DFT results

[HSE06] CsPbI2Cl [P4/mmm] (remark: doubtful: it includes the strain energy of another functional's geometry): energy of mixing from CsPbCl3 and CsPbI3 in the Pm-3m structure = 2.360 meV/atom